Q: What does PBEsol at r²SCAN's lattice give for an Al self-interstitial in aluminum nitride (charge state +1, Cs symmetry)?
A: The minimum bond length at the defect centre (Al–N, 72-site simulation cell) is 1.843 Å.